First-principles data

TM run on HfTl2MgTe4 (space group P4/nbm) finished: energy relative to the I-42m order = 2.115 meV/atom
CHGNet 0.3.0 (machine-learned potential) run on MgCu2TiTe4 (space group Amm2) finished: energy relative to the I-42m order = 21.92 meV/atom
DFT (LDA) run on SnCdAg2Se4 (space group Ama2) (remark: doubtful: it includes the strain energy of another functional's geometry) finished: energy relative to the I-42m order = 67.22 meV/atom
DFT (PBEsol) run on Hg2CdMgSe4 (space group Pmm2) finished: energy relative to the I-42m order = -0.573 meV/atom
hybrid DFT (HSE06) run on Al2NaLiSe4 (space group Pmm2) finished: energy relative to the I-42m order = -1.686 meV/atom
DFT (PBEsol) run on SnMg2SiN4 (space group Aem2) finished: energy relative to the I-42m order = 15.57 meV/atom
DFT (PBEsol) run on MgCu2Cl4 (space group Ama2) finished: energy relative to the I-42m order = 16.31 meV/atom
DFT (PBEsol) run on In3AlSb4 (space group Amm2) finished: energy relative to the I-42m order = 6.382 meV/atom
DFT (r2SCAN) run on Hg3ZnTe4 (space group Amm2) finished: energy relative to the I-42m order = 9.001 meV/atom
MACE-MPA-0 (machine-learned potential) run on Ag3BiSe4 (space group Pmm2) finished: energy relative to the I-42m order = 25.03 meV/atom
DFT (r2SCAN) run on TiCdCu2Se4 (space group Amm2) finished: energy relative to the I-42m order = 69.21 meV/atom
DFT (LDA) run on SnGa2MgN4 (space group Amm2) (remark: doubtful: it includes the strain energy of another functional's geometry) finished: energy relative to the I-42m order = 64.42 meV/atom
r2SCAN-L run on AgZn2GaS4 (space group Ama2) (remark: doubtful: it includes the strain energy of another functional's geometry) finished: energy relative to the I-42m order = 44.52 meV/atom
mBEEF run on ZrCu2BeS4 (space group C2) (remark: doubtful: it includes the strain energy of another functional's geometry) finished: energy relative to the I-42m order = -4.955 meV/atom
DFT (r2SCAN) run on Cu2GaAlSe4 (space group Ama2) finished: energy relative to the I-42m order = 34.98 meV/atom
WC run on SnIn2ZnP4 (space group Amm2) (remark: doubtful: it includes the strain energy of another functional's geometry) finished: energy relative to the I-42m order = 23.82 meV/atom